Calculated properties

Formula  Space group  Case  Method  Remark  Formation energy [eV]
Ge1 K1 La1 Se4  P21  neutral Se vacancy defect (Vac_Se) (site 1 of 4), 28-atom supercell, elemental reference states  GGA-PBEsol  -  1.5
As1 In3 P2  Pm  neutral In-on-As antisite defect (In_As) (site 2 of 2), 24-atom supercell, elemental reference states  PET-MAD-S 1.6 (machine-learned potential)  -  2.5
Nb2MoReSe8  Pmm2  neutral Re-on-Se antisite (site 2 of 4), 24-atom cell, from the pure elements  MACE-MPA-0 (machine-learned potential)  doubtful: it includes the strain energy of another functional's geometry  4.7
Al2 As1 In2 P3  P3m1  neutral Al vacancy defect (Vac_Al) (next to 1 As and 3 P), 32-atom supercell, elemental reference states  GGA-PBEsol  -  4.5